Computed values

formula & symmetry & functional & result \\
\hline
ZnBe3Se4 & P-43m & Boltzmann equation in r2SCAN+rVV10 & r2SCAN BTE coherent share of κ$_{lat}$ at 300 K 0.65 %; κ$_{L}$,max/κ$_{L}$,min at 300 K (r2SCAN, BTE) 1.00; lowest principal lattice thermal conductivity at 300 K from the phonon Boltzmann equation with r2SCAN force constants 29.44 W/m-K; mean relative phonon linewidth at 300 K (BTE, r2SCAN) 0.46 %; Tr(κ$_{L}$)/3 at 300 K from DFT (r2SCAN) and the Boltzmann transport equation 29.44 W/m-K \\
Ga$_{2}$Ge$_{2}$Se$_{5}$ & Pna2$_{1}$, #33 & Boltzmann equation in r2SCAN & r2SCAN BTE coherent share of κ$_{lat}$ at 300 K 6.43 %; maximum-to-minimum directional phonon thermal conductivity ratio at 300 K from the r²SCAN functional 1.68; lowest directional κ$_{L}$ at 300 K (r2SCAN) 1.53 W/m-K; mode-averaged phonon linewidth normalized by frequency at 300 K with the r2SCAN meta-GGA 1.1 %; Tr(κ$_{L}$)/3 at 300 K from DFT (r2SCAN) and the Boltzmann transport equation 2.07 W/m-K \\